First-principles data

Ge$_2$Sn [P$\bar{3}$m1]
functional: DFT-LDA
lowest optical-branch frequency at the BZ center (negative for an imaginary mode): 45.57 cm⁻¹

In$_2$Ga$_2$SeTe$_3$ [Fmm2]
functional: DFT (PBE)
lowest optical-branch frequency at the BZ center (negative for an imaginary mode): -39.20 cm⁻¹